Relaxed structures from a DFT study of Cd on Ga's site at the Ga core of the 30° Shockley partial in GaSb (F-43m)

They can include metastable forms and reference structures, such as a clean host or a free molecule. Learned potentials proposed many of the starting structures, and made any amorphous part.

The defect in the dipole's cell (CdGa287Sb288, charge -1), relaxed in r2SCAN:
576
Lattice="23.1983 -21.2788 1.0439 21.9976 21.2788 -0.9209 0 0 17.3492" pbc="T T T"
Sb 13.518 10.188 -0.394
Ga 16.045 11.067 -0.25
Ga 31.075 11.067 -0.31
Sb 18.609 6.635 -0.199
Sb 26.133 6.62 -0.164
Ga 21.119 7.512 -0.164
Ga 28.628 7.501 -0.22
Sb 21.088 10.167 -0.176
Sb 28.594 10.154 -0.225
Ga 23.594 11.047 -0.17
Sb 16.063 13.727 -0.222
Ga 26.093 14.587 -0.162
Ga 18.676 3.983 -0.128
Ga 26.207 3.967 -0.106
Sb 23.593 13.703 -0.131
Ga 18.586 14.604 -0.144
Sb 26.123 17.243 -0.082
Sb 18.646 17.262 -0.052
Ga 23.831 0.429 0.048
Ga 21.168 18.149 -0.025
Sb 14.02 -0.479 0.149
Ga 16.463 0.452 0.056
Ga 14.037 -3.142 0.304
Ga 29.058 -3.102 0.254
Sb 34.106 -3.91 0.364
Ga 11.61 -6.825 0.503
Ga 34.168 -6.563 0.508
Sb 11.629 -4.212 0.51
Sb 9.079 -7.58 0.643
Ga 6.609 -3.13 0.775
Cd 36.715 -3.034 0.913
Sb 6.65 -0.452 0.936
Ga 4.213 0.48 1.049
Sb 44.59 -0.462 1.187
Ga 42.108 0.434 1.254
Sb 4.566 3.121 1.307
Ga 7.121 3.991 1.375
Sb 36.963 -0.315 1.479
Sb 7.18 6.652 1.476
Ga 37.321 4.057 1.631
Sb 37.355 6.698 1.666
Ga 9.718 7.507 1.688
Ga 12.259 11.123 1.742
Sb 12.361 3.048 1.829
Sb 34.82 3.264 1.841
Ga 32.363 7.566 1.803
Sb 32.342 10.205 1.83
Ga 14.868 3.981 1.946
Sb 14.813 6.639 1.858
Sb 29.89 6.631 1.938
Sb 17.313 10.175 1.931
Sb 10.368 -0.672 2.006
Ga 29.956 3.975 2.004
Sb 22.377 6.623 2.014
Ga 17.334 7.519 1.953
Ga 24.879 7.502 2.006
Sb 24.845 10.156 1.994
Ga 27.343 11.036 1.952
Ga 19.828 11.056 1.989
Sb 19.84 13.714 2.027
Sb 27.333 13.687 1.986
Ga 22.35 14.597 2.049
Sb 32.552 -0.434 2.13
Sb 19.946 3.09 2.064
Sb 27.469 3.084 2.064
Ga 22.448 3.97 2.076
Sb 22.403 17.254 2.136
Ga 24.908 18.15 2.114
Sb 25.134 -0.456 2.207
Ga 20.099 0.442 2.239
Ga 27.628 0.429 2.164
Sb 17.611 -0.448 2.286
Ga 12.736 0.441 2.261
Sb 20.257 -18.172 2.389
Ga 22.758 -17.271 2.353
Sb 22.83 -14.613 2.432
Ga 25.34 -13.728 2.441
Ga 22.829 -6.641 2.437
Sb 22.766 -3.988 2.366
Ga 17.753 -3.101 2.393
Ga 25.268 -3.108 2.368
Ga 17.848 -13.703 2.5
Sb 17.853 -11.054 2.524
Sb 25.365 -11.069 2.472
Ga 20.35 -10.174 2.474
Ga 27.88 -10.188 2.515
Sb 20.327 -7.522 2.455
Sb 27.873 -7.529 2.488
Ga 15.314 -6.659 2.537
Sb 15.273 -4.005 2.482
Sb 30.327 -3.976 2.478
Ga 32.841 -3.07 2.492
Ga 30.39 -6.637 2.563
Ga 10.338 -3.261 2.616
Sb 32.945 -11.093 2.678
Ga 12.849 -10.218 2.665
Sb 12.835 -7.576 2.696
Sb 35.484 -7.478 2.715
Ga 34.832 0.753 2.652
Ga 7.826 -6.712 2.829
Sb 7.843 -4.069 2.889
Ga 38.031 -6.637 3.003
Ga 8.111 0.455 2.995
Sb 38.118 -4.001 3.118
Ga 40.627 -3.143 3.207
Sb 3.049 -0.46 3.222
Ga 0.574 0.451 3.29
Sb 40.887 -0.476 3.418
Ga 38.437 0.442 3.533
Sb 8.433 3.07 3.529
Sb 38.549 3.121 3.759
Ga 10.999 3.888 3.921
Sb 10.997 6.578 3.889
Ga 36.113 7.566 3.853
Sb 13.52 10.186 3.94
Ga 33.623 4.194 4.005
Sb 33.587 6.798 3.993
Ga 13.517 7.509 3.999
Ga 31.095 11.055 4.024
Sb 18.602 6.628 4.138
Ga 28.639 7.514 4.113
Sb 28.601 10.166 4.11
Ga 16.05 11.048 4.098
Sb 16.071 13.705 4.129
Sb 16.153 3.092 4.158
Sb 31.214 3.09 4.159
Ga 18.669 3.973 4.212
Ga 26.21 3.966 4.227
Sb 26.145 6.622 4.17
Ga 21.114 7.508 4.174
Sb 21.09 10.164 4.158
Ga 23.597 11.048 4.167
Sb 23.606 13.706 4.202
Ga 18.589 14.594 4.206
Ga 26.109 14.594 4.173
Sb 26.16 17.254 4.25
Ga 31.29 0.403 4.299
Sb 23.717 3.085 4.254
Sb 18.674 17.251 4.316
Ga 21.181 18.148 4.334
Sb 21.396 -0.452 4.392
Sb 28.813 -0.456 4.387
Ga 16.294 0.448 4.425
Ga 23.883 0.434 4.369
Sb 23.997 -18.162 4.514
Ga 26.517 -17.261 4.527
Ga 21.508 -3.104 4.525
Sb 13.793 -0.474 4.543
Ga 19.03 -17.258 4.579
Sb 19.089 -14.603 4.649
Sb 26.595 -14.604 4.614
Ga 21.586 -13.718 4.61
Sb 21.599 -11.062 4.64
Ga 24.105 -10.182 4.636
Sb 24.086 -7.527 4.616
Ga 26.597 -6.651 4.641
Ga 19.075 -6.642 4.626
Sb 19.017 -3.99 4.56
Sb 26.529 -3.996 4.565
Ga 14.01 -3.123 4.644
Ga 29.033 -3.103 4.606
Ga 29.119 -13.722 4.678
Sb 29.158 -11.058 4.698
Ga 16.605 -10.177 4.704
Sb 16.582 -7.529 4.692
Sb 34.266 -3.87 4.734
Sb 14.119 -11.08 4.8
Ga 31.685 -10.171 4.817
Sb 31.703 -7.495 4.757
Ga 11.547 -6.649 4.85
Ga 34.228 -6.552 4.848
Sb 11.524 -3.979 4.862
Sb 9.073 -7.574 4.98
Ga 6.67 -3.142 5.105
Ga 36.857 -3.092 5.248
Sb 6.917 -0.476 5.212
Ga 34.901 0.714 5.164
Ga 4.415 0.453 5.34
Sb 44.516 -0.46 5.563
Ga 42.035 0.445 5.639
Sb 4.594 3.111 5.633
Sb 37.181 -0.459 5.696
Ga 7.136 3.984 5.692
Sb 7.192 6.648 5.8
Ga 37.345 4.078 5.936
Sb 37.362 6.712 6.004
Ga 9.725 7.506 6.018
Sb 34.877 3.209 6.085
Ga 12.261 11.107 6.081
Sb 12.322 3.028 6.186
Sb 14.801 6.621 6.2
Ga 32.351 7.585 6.195
Sb 32.337 10.219 6.194
Ga 14.848 3.955 6.29
Ga 29.943 3.98 6.305
Sb 22.381 6.622 6.347
Sb 29.882 6.637 6.279
Ga 17.327 7.497 6.295
Ga 24.883 7.5 6.337
Sb 17.317 10.154 6.271
Sb 24.846 10.153 6.329
Ga 19.832 11.042 6.327
Ga 27.343 11.031 6.291
Sb 27.329 13.681 6.33
Sb 32.752 -0.376 6.407
Sb 19.952 3.088 6.397
Sb 27.459 3.087 6.406
Ga 22.452 3.969 6.411
Sb 19.852 13.699 6.363
Ga 22.361 14.591 6.382
Ga 24.931 18.156 6.443
Ga 20.126 0.44 6.533
Ga 27.58 0.432 6.546
Sb 22.431 17.249 6.472
Sb 17.644 -0.454 6.556
Sb 25.099 -0.458 6.574
Sb 20.25 -18.165 6.732
Ga 22.756 -17.266 6.697
Sb 22.76 -3.989 6.712
Ga 17.753 -3.106 6.716
Ga 25.26 -3.11 6.713
Sb 22.828 -14.608 6.772
Ga 17.856 -13.701 6.833
Ga 25.337 -13.716 6.781
Sb 25.37 -11.058 6.808
Ga 20.351 -10.174 6.815
Sb 20.324 -7.521 6.8
Sb 27.889 -7.515 6.823
Ga 22.825 -6.642 6.779
Sb 15.274 -4.01 6.801
Sb 30.381 -3.954 6.794
Ga 32.905 -3.017 6.821
Ga 12.568 0.424 6.763
Sb 17.854 -11.052 6.865
Ga 27.888 -10.176 6.855
Ga 15.319 -6.663 6.862
Ga 30.41 -6.619 6.896
Sb 32.947 -11.093 7.013
Ga 12.849 -10.221 6.967
Sb 12.838 -7.581 6.961
Sb 35.477 -7.493 7.067
Ga 10.309 -3.256 7.141
Ga 7.821 -6.724 7.173
Ga 38.011 -6.648 7.328
Sb 7.822 -4.085 7.261
Sb 38.052 -3.984 7.451
Ga 40.596 -3.117 7.523
Sb 3.11 -0.452 7.485
Ga 7.938 0.481 7.501
Ga 0.632 0.455 7.57
Sb 10.291 -0.665 7.754
Sb 40.764 -0.45 7.802
Ga 38.27 0.478 7.948
Sb 8.394 3.093 7.885
Sb 38.51 3.14 8.095
Sb 10.986 6.585 8.231
Ga 36.107 7.571 8.192
Ga 10.977 3.9 8.27
Ga 33.645 4.01 8.306
Sb 33.624 6.668 8.313
Ga 13.512 7.506 8.338
Sb 13.52 10.182 8.279
Ga 16.049 11.05 8.422
Ga 31.074 11.07 8.37
Sb 16.074 13.713 8.45
Sb 16.172 3.087 8.493
Sb 31.179 3.116 8.484
Ga 18.678 3.975 8.546
Sb 18.614 6.624 8.474
Sb 26.132 6.621 8.511
Ga 21.122 7.507 8.511
Ga 28.627 7.502 8.455
Sb 21.094 10.161 8.498
Sb 28.593 10.154 8.451
Ga 23.599 11.042 8.504
Sb 23.601 13.698 8.543
Ga 18.598 14.594 8.53
Ga 26.099 14.586 8.513
Ga 31.412 0.471 8.551
Sb 23.71 3.083 8.594
Ga 26.204 3.969 8.568
Sb 26.135 17.242 8.593
Sb 18.666 17.253 8.623
Sb 21.339 -0.452 8.743
Sb 28.915 -0.448 8.685
Ga 23.829 0.43 8.721
Ga 16.463 0.451 8.73
Ga 21.187 18.151 8.651
Sb 24.012 -18.161 8.844
Sb 14.02 -0.48 8.823
Ga 19.017 -17.271 8.923
Ga 26.531 -17.263 8.853
Sb 26.601 -14.606 8.942
Sb 18.996 -3.988 8.899
Sb 26.555 -3.986 8.894
Ga 21.488 -3.103 8.863
Ga 29.07 -3.099 8.927
Sb 19.078 -14.612 8.99
Ga 21.579 -13.724 8.95
Ga 29.127 -13.733 9.008
Sb 21.602 -11.066 8.978
Sb 29.159 -11.066 9.033
Ga 16.591 -10.184 9.042
Ga 24.108 -10.181 8.975
Sb 16.564 -7.532 9.032
Sb 24.096 -7.524 8.951
Ga 19.058 -6.642 8.965
Ga 26.607 -6.643 8.975
Ga 14.036 -3.142 8.979
Sb 14.093 -11.059 9.14
Sb 31.695 -7.499 9.098
Sb 34.229 -3.874 9.092
Ga 31.684 -10.176 9.155
Ga 11.609 -6.824 9.178
Ga 34.218 -6.56 9.198
Sb 11.628 -4.211 9.185
Sb 9.078 -7.578 9.32
Ga 6.618 -3.129 9.45
Ga 36.78 -3.041 9.599
Sb 6.652 -0.451 9.611
Ga 4.215 0.481 9.726
Sb 44.594 -0.459 9.862
Ga 42.114 0.44 9.93
Sb 4.568 3.122 9.982
Ga 7.122 3.991 10.049
Sb 36.94 -0.397 10.097
Sb 7.181 6.652 10.151
Ga 37.319 4.049 10.307
Sb 37.352 6.691 10.34
Ga 9.718 7.504 10.362
Ga 12.26 11.101 10.421
Sb 12.361 3.046 10.503
Sb 34.833 3.214 10.509
Sb 14.814 6.635 10.532
Ga 32.362 7.563 10.481
Sb 32.341 10.203 10.507
Ga 14.868 3.978 10.62
Sb 29.888 6.632 10.614
Ga 17.337 7.506 10.623
Sb 17.322 10.159 10.597
Ga 27.343 11.035 10.628
Sb 10.369 -0.672 10.681
Sb 19.946 3.088 10.741
Sb 27.465 3.085 10.739
Ga 29.951 3.975 10.68
Sb 22.378 6.622 10.69
Ga 24.879 7.502 10.682
Sb 24.846 10.155 10.671
Ga 19.833 11.049 10.661
Sb 19.848 13.707 10.701
Sb 27.335 13.687 10.663
Ga 22.357 14.593 10.72
Sb 32.522 -0.441 10.805
Ga 27.623 0.431 10.837
Ga 22.448 3.969 10.751
Sb 22.419 17.25 10.807
Ga 24.919 18.15 10.786
Sb 25.129 -0.456 10.88
Ga 12.737 0.44 10.936
Ga 20.099 0.441 10.915
Ga 22.763 -17.269 11.028
Sb 22.76 -3.989 11.036
Ga 25.26 -3.109 11.035
Sb 17.61 -0.448 10.961
Sb 20.261 -18.171 11.064
Sb 22.831 -14.613 11.107
Ga 25.342 -13.727 11.116
Sb 25.367 -11.068 11.145
Ga 20.348 -10.178 11.148
Sb 20.325 -7.525 11.129
Ga 22.826 -6.643 11.109
Sb 30.351 -3.979 11.141
Ga 17.751 -3.101 11.069
Ga 17.846 -13.711 11.174
Sb 17.85 -11.061 11.198
Ga 27.883 -10.187 11.19
Sb 27.876 -7.528 11.16
Ga 15.312 -6.659 11.212
Ga 30.394 -6.639 11.241
Sb 15.271 -4.005 11.157
Ga 32.87 -3.062 11.198
Ga 12.846 -10.216 11.341
Ga 10.34 -3.261 11.293
Ga 34.813 0.698 11.346
Sb 32.944 -11.095 11.354
Sb 12.833 -7.574 11.372
Sb 35.48 -7.499 11.405
Ga 7.826 -6.71 11.506
Sb 7.846 -4.068 11.566
Ga 38.017 -6.657 11.651
Sb 38.067 -3.996 11.725
Ga 8.112 0.454 11.67
Ga 40.618 -3.133 11.846
Sb 3.049 -0.46 11.897
Ga 0.572 0.452 11.968
Sb 40.885 -0.476 12.087
Ga 38.413 0.379 12.211
Sb 8.432 3.069 12.204
Sb 38.536 3.078 12.42
Ga 36.109 7.562 12.525
Ga 10.999 3.886 12.595
Sb 10.996 6.575 12.564
Sb 13.519 10.178 12.619
Ga 33.63 4.161 12.672
Sb 33.59 6.772 12.661
Ga 13.516 7.503 12.674
Ga 16.051 11.039 12.749
Ga 31.093 11.057 12.699
Sb 16.153 3.092 12.834
Sb 31.209 3.086 12.832
Sb 18.601 6.628 12.815
Sb 26.144 6.622 12.846
Ga 28.638 7.514 12.789
Sb 21.089 10.164 12.835
Sb 28.6 10.166 12.787
Ga 23.596 11.048 12.842
Sb 16.074 13.692 12.775
Ga 26.109 14.594 12.849
Sb 23.716 3.084 12.93
Ga 18.669 3.973 12.889
Ga 26.209 3.966 12.904
Ga 21.113 7.508 12.85
Sb 23.606 13.706 12.879
Ga 18.588 14.593 12.871
Sb 26.16 17.254 12.927
Ga 23.882 0.433 13.044
Ga 31.276 0.402 12.984
Sb 18.664 17.251 12.964
Ga 21.174 18.146 12.985
Sb 21.395 -0.452 13.068
Sb 28.802 -0.46 13.059
Ga 16.295 0.448 13.1
Sb 23.998 -18.163 13.19
Ga 26.518 -17.262 13.202
Sb 19.016 -3.991 13.234
Sb 26.52 -4.001 13.224
Ga 21.507 -3.104 13.199
Sb 13.793 -0.473 13.219
Ga 19.018 -17.279 13.254
Sb 19.08 -14.619 13.324
Sb 26.594 -14.606 13.288
Ga 21.578 -13.728 13.284
Sb 21.594 -11.07 13.313
Ga 24.1 -10.188 13.309
Sb 24.081 -7.532 13.288
Ga 26.591 -6.656 13.312
Ga 19.074 -6.644 13.3
Ga 14.01 -3.122 13.321
Ga 29.02 -3.108 13.258
Ga 29.117 -13.725 13.353
Sb 29.156 -11.061 13.373
Ga 16.603 -10.181 13.378
Sb 16.581 -7.532 13.365
Sb 31.698 -7.502 13.435
Sb 34.246 -3.879 13.435
Sb 14.117 -11.083 13.473
Ga 31.682 -10.177 13.495
Ga 11.546 -6.648 13.526
Ga 34.223 -6.563 13.538
Sb 11.524 -3.978 13.539
Sb 9.073 -7.573 13.656
Ga 6.67 -3.141 13.782
Ga 36.842 -3.107 13.908
Sb 6.916 -0.475 13.887
Ga 34.902 0.676 13.861
Ga 4.414 0.452 14.014
Sb 44.505 -0.463 14.234
Ga 42.02 0.437 14.33
Sb 4.593 3.109 14.308
Sb 37.184 -0.481 14.401
Ga 7.135 3.981 14.367
Sb 7.19 6.644 14.476
Ga 37.341 4.065 14.599
Sb 37.358 6.702 14.67
Ga 9.723 7.502 14.692
Sb 34.876 3.184 14.76
Ga 12.256 11.108 14.757
Sb 12.322 3.029 14.861
Sb 14.8 6.622 14.877
Ga 32.354 7.578 14.859
Sb 17.309 10.167 14.942
Sb 32.339 10.214 14.863
Ga 14.848 3.956 14.966
Ga 29.943 3.978 14.981
Sb 22.38 6.623 15.024
Sb 29.883 6.636 14.952
Ga 17.324 7.508 14.967
Ga 24.881 7.501 15.013
Sb 24.843 10.154 15.006
Ga 19.826 11.049 15
Ga 27.341 11.031 14.967
Sb 19.844 13.706 15.038
Sb 27.327 13.682 15.006
Sb 32.734 -0.4 15.081
Sb 19.951 3.09 15.075
Sb 27.459 3.084 15.08
Ga 22.452 3.97 15.087
Ga 22.353 14.595 15.055
Sb 22.413 17.252 15.139
Ga 24.918 18.155 15.114
Sb 17.645 -0.453 15.231
Sb 25.098 -0.46 15.249
Ga 20.126 0.442 15.21
Ga 27.579 0.429 15.224
Sb 20.246 -18.172 15.409
Ga 22.751 -17.27 15.37
Sb 22.823 -14.613 15.447
Sb 22.761 -3.991 15.383
Sb 30.324 -3.971 15.448
Ga 17.756 -3.106 15.392
Ga 25.262 -3.112 15.383
Ga 12.568 0.425 15.438
Ga 17.852 -13.707 15.506
Ga 25.332 -13.722 15.455
Sb 17.852 -11.057 15.538
Sb 25.363 -11.065 15.482
Ga 20.349 -10.176 15.489
Ga 27.879 -10.185 15.528
Sb 20.324 -7.523 15.473
Sb 27.875 -7.526 15.495
Ga 15.32 -6.663 15.536
Ga 22.825 -6.645 15.453
Sb 15.276 -4.01 15.476
Ga 32.827 -3.049 15.499
Ga 12.849 -10.222 15.641
Sb 12.838 -7.582 15.635
Ga 30.393 -6.634 15.571
Sb 32.943 -11.1 15.691
Sb 35.478 -7.497 15.748
Ga 7.819 -6.724 15.849
Ga 10.307 -3.256 15.817
Sb 7.82 -4.084 15.938
Ga 38.027 -6.664 15.967
Sb 38.075 -4.038 16.047
Ga 40.579 -3.136 16.169
Sb 3.105 -0.453 16.158
Ga 0.625 0.45 16.244
Ga 7.938 0.481 16.176
Sb 10.29 -0.664 16.428
Sb 40.742 -0.462 16.483
Sb 8.393 3.093 16.561
Ga 38.26 0.509 16.667
Sb 38.519 3.165 16.761
Ga 10.977 3.901 16.945
Sb 10.986 6.586 16.906
Ga 36.11 7.567 16.863
Ga 33.642 4.017 16.975
Sb 33.624 6.673 16.98
Ga 13.511 7.512 17.014
Ga 31.419 0.467 17.236
Sb 16.172 3.089 17.169
Sb 31.18 3.113 17.158
Sb 23.712 3.082 17.269
Sb 21.341 -0.452 17.419
Sb 28.919 -0.45 17.361
Sb 24.006 -18.166 17.518
Ga 26.524 -17.269 17.528
Ga 21.494 -3.104 17.538
Ga 19.023 -17.257 17.597
Sb 26.594 -14.614 17.616
Ga 21.581 -13.719 17.625
Ga 24.108 -10.18 17.649
Sb 24.094 -7.524 17.626
Ga 19.06 -6.642 17.64
Sb 19.001 -3.987 17.574
Sb 26.546 -3.987 17.569
Sb 19.082 -14.602 17.665
Ga 29.118 -13.744 17.682
Sb 21.602 -11.063 17.652
Sb 29.145 -11.082 17.707
Ga 16.592 -10.183 17.716
Sb 16.566 -7.531 17.706
Ga 26.605 -6.644 17.65
Sb 14.095 -11.062 17.811
Ga 31.664 -10.197 17.83
Sb 31.669 -7.531 17.77
